Within r2SCAN meta-GGA, Co4FeGa [C2/m, monoclinic] is found to have a net magnetic moment μ of 1.65 μB/atom.
Within r2SCAN+rVV10, Mn3O6W [R-3, rhombohedral] is found to have a net magnetic moment μ of 0.00 μB/atom.
Within r2SCAN+U, Sr12Co5SnSi12O42 [P1] (remark: the magnetic order is undecided) is found to have a net magnetic moment μ of 0.04 μB/atom.
Within r2SCAN+rVV10, Nb3Mo7 [C2/m] is found to have a net magnetic moment μ of 0.00 μB/atom.
Within r2SCAN meta-GGA, BeCa7O32Zr12 [Cm, monoclinic] is found to have a net magnetic moment μ of 0.00 μB/atom.
Mn2Pd4AlSn [P4/mmm] was studied in r2SCAN meta-GGA (remark: the magnetic order is undecided), where its net magnetic moment μ equals 0.00 μB/atom.
ordered Bi2Te1.5Se1.5 [Cm, monoclinic] was studied in optB86b-vdW, where its net magnetic moment μ equals 0.00 μB/atom.
As3SbSe6 [P-1, triclinic] was studied in r2SCAN+rVV10, where its net magnetic moment μ equals 0.00 μB/atom.
Within r2SCAN+rVV10, Sr3In7Sn4 [Immm] is found to have a net magnetic moment μ of 0.00 μB/atom.
Within vdW-DF-cx, Bi3Se4 [R-3m] is found to have a net magnetic moment μ of 0.00 μB/atom.
F7SmZr [P2_1, monoclinic] was studied in r2SCAN meta-GGA (remark: 4f moments left out), where its net magnetic moment μ equals 0.00 μB/atom.
AsBi3Se3 [P2_1/m, monoclinic] was studied in r2SCAN meta-GGA, where its net magnetic moment μ equals 0.00 μB/atom.
Within r2SCAN+rVV10, RbRh2Sb2 [I4/mmm, tetragonal] is found to have a net magnetic moment μ of 0.00 μB/atom.
Within r2SCAN meta-GGA, GdFeO3-type barium zirconium sulfide is found to have a net magnetic moment μ of 0.00 μB/atom.
Within r2SCAN+rVV10, RuC4O4 [Ibam] is found to have a net magnetic moment μ of 0.00 μB/atom.
Within r2SCAN meta-GGA, alpha-PbO2-type germanium dioxide is found to have a net magnetic moment μ of 0.00 μB/atom.
NSnTi3 [Pm-3m, cubic] was studied in r2SCAN meta-GGA, where its net magnetic moment μ equals 0.58 μB/atom.
ordered MnNiGe0.5Si0.5 [Pmc2_1, orthorhombic] was studied in r2SCAN meta-GGA, where its net magnetic moment μ equals 1.05 μB/atom.
Within r2SCAN+rVV10, AgNbRb2S4 [Fddd, orthorhombic] is found to have a net magnetic moment μ of 0.00 μB/atom.
Within HSE06 hybrid DFT, K2Ge2O5 (potassium digermanate) [C2/c, monoclinic] is found to have a net magnetic moment μ of 0.00 μB/atom.
CuRh2Zr [P4/mmm, tetragonal] was studied in r2SCAN meta-GGA, where its net magnetic moment μ equals 0.00 μB/atom.
Within r2SCAN+rVV10, Ba2ClCuO2 [R-3m, rhombohedral] is found to have a net magnetic moment μ of 0.00 μB/atom.
Within r2SCAN+U, Mn7Na32O32Sn [P1, triclinic] (remark: the magnetic order is undecided) is found to have a net magnetic moment μ of 0.29 μB/atom.
As5Pd6Th3 [Pmmn, orthorhombic] was studied in r2SCAN meta-GGA, where its net magnetic moment μ equals 0.00 μB/atom.
B2CoMn2 [P4/mbm, tetragonal] was studied in r2SCAN meta-GGA, where its net magnetic moment μ equals 1.39 μB/atom.
Within r2SCAN meta-GGA, Na5P3O10·6H2O [P-1, triclinic] is found to have a net magnetic moment μ of 0.00 μB/atom.
Mn3S6W [R3, rhombohedral] was studied in r2SCAN meta-GGA (remark: the magnetic order is undecided), where its net magnetic moment μ equals 0.50 μB/atom.
Within r2SCAN meta-GGA, ordered Zr0.8Ti0.2N [I4/m, tetragonal] is found to have a net magnetic moment μ of 0.00 μB/atom.
Pt2SnTb [P6_3/mmc, hexagonal] was studied in r2SCAN meta-GGA (remark: 4f moments left out), where its net magnetic moment μ equals 0.00 μB/atom.
Within r2SCAN meta-GGA, La2Pd3Sn5 [Ibam] is found to have a net magnetic moment μ of 0.00 μB/atom.
As3CsO8 [C2/c, monoclinic] was studied in HSE06 hybrid DFT, where its net magnetic moment μ equals 0.00 μB/atom.
Within DFT (PBEsol), GeNbPt [Pnma, orthorhombic] is found to have a net magnetic moment μ of 0.00 μB/atom.